First-principles data

reaction Ir(C2H4)2(acac)* → Ir(CH3C(O)CC(CH3)O)(C2H4)2* + H* on Ir(211) precovered with 2.2 Si per nm², 1.82 nm² cell, acac: acetylacetonate by rev-vdW-DF2 (remark: this method missed its lab check on clean surfaces' barriers) => saddle-point energy with respect to the gaseous reactant -3.02 eV
dissociation of adsorbed (CH₃)₂NNH₂ to adsorbed N(CH₃)₂ and NH₂ on the Mo(110) surface with CH₂CHCH₂ preadsorbed at a coverage of 2.7 nm⁻², in-plane cell area 1.12 nm² by rev-vdW-DF2 (remark: this method missed its lab check on clean surfaces' barriers; the layer rearranges into a higher form than its reference, and a lower one may exist; any barrier to entering the layer is left out) => saddle-point energy with respect to the gaseous reactant -0.62 eV
the reaction N2H4* → 2 NH2* on Ru(10-15) precovered with 1.2 dmbd per nm², 1.69 nm² cell, dmbd: 2,3-dimethylbutadiene by optB88-vdW//rev-vdW-DF2 (remark: the same calculation in rev-vdW-DF2 missed its lab check on clean surfaces' barriers; any barrier to entering the layer is left out) => saddle-point energy with respect to the gaseous reactant -1.46 eV
reaction Rh(cod)(Cp)* → Rh(cod)* + (Cp)* on Rh(211) precovered with 11.2 H per nm², 1.78 nm² cell, cod: 1,5-cyclooctadiene by RPBE//rev-vdW-DF2 (remark: the barrier may be too high, as the path starts above the reactants' lowest state) => saddle-point energy with respect to the gaseous reactant 1.78 eV, transition-state destabilisation relative to the clean surface, both energies referenced to the gas (positive = less stable) 1.50 eV